First-principles data

r2SCAN run on RuAsP [Pmn2_1, orthorhombic] (remark: signs depend on the cell's orientation) finished: ionic Pockels coefficient r33 = -0.36 pm/V, ionic Pockels coefficient r13 = -0.16 pm/V, ionic Pockels coefficient r23 = -0.48 pm/V, ionic Pockels coefficient r51 = 0.09 pm/V, ionic Pockels coefficient r42 = -0.03 pm/V
r2SCAN+rVV10 run on MgInAlSe4 [I-4, tetragonal] finished: formation enthalpy = -1.03 eV atom⁻¹
r2SCAN and r2SCAN+rVV10 run on CuGa3As2Te2 [P-4m2] finished: high-frequency relative permittivity = 12.2, ionic part of the relative permittivity = 1.80, index of refraction = 3.50, double refraction = 0.078, reflectance in the transparent region below the gap = 0.309, optical polarizability = 37.1 Å³ per formula unit
HSE06 + SOC run on Ge2SiS6 [Ibam, orthorhombic], mobile holes (h⁺) finished: peak thermoelectric power factor per relaxation time at 300 K = 6.9 ×10¹⁰ W/(m K² s), peak thermoelectric power factor per relaxation time at 600 K = 17 ×10¹⁰ W/(m K² s), peak thermoelectric power factor per relaxation time at 900 K = 23 ×10¹⁰ W/(m K² s)